orthorhombic RuTi2 (Cmcm) was studied in optB88-vdW (remark: doubtful: it includes the strain energy of another functional's geometry), where its energy per atom referenced to the P4/mmm structure equals -28.83 meV atom⁻¹. orthorhombic IrTa (Pnma) was studied in vdW-DF3-opt2 (remark: doubtful: it includes the strain energy of another functional's geometry), where its energy per atom referenced to the P4/mmm structure equals 40.04 meV atom⁻¹. Within PET-OMAD-S (machine-learned potential), rhombohedral PtRh (R-3m) is found to have an energy per atom referenced to the P4/mmm structure of 12.91 meV atom⁻¹. Ni2CuAl (Pmmm) was studied in PBEsol, where its energy per atom referenced to the P4/mmm structure equals 48.64 meV atom⁻¹, its Poisson's ratio (Hill) equals 0.322, its polycrystalline longitudinal sound velocity equals 6.106 km s⁻¹, its S-wave velocity of the polycrystalline material equals 3.130 km s⁻¹ and its ΘD (elastic) equals 466.4 K. cubic RuNb3 (Pm-3n) was studied in HSE06 (remark: doubtful: it includes the strain energy of another functional's geometry), where its energy per atom referenced to the P4/mmm structure equals 23.27 meV atom⁻¹. rhombohedral HfScN2 (R-3m) was studied in vdW-DF-cx (remark: doubtful: it includes the strain energy of another functional's geometry), where its energy per atom referenced to the P4/mmm structure equals 5.57 meV atom⁻¹. hexagonal Mg3BN3 (P63/m) was studied in HSE06 (remark: doubtful: it includes the strain energy of another functional's geometry), where its energy per atom referenced to the P4/mmm structure equals -39.95 meV atom⁻¹. Within EAM (force field), L12 Au3Ni is found to have an energy per atom referenced to the P4/mmm structure of -1.95 meV atom⁻¹. Within RPA@r²SCAN, tetragonal AlCuPt2 (I4/mmm) is found to have an energy per atom referenced to the P4/mmm structure of -14.26 meV atom⁻¹. TiGa (Pnma) was studied in WC (remark: doubtful: it includes the strain energy of another functional's geometry), where its energy per atom referenced to the P4/mmm structure equals 43.86 meV atom⁻¹.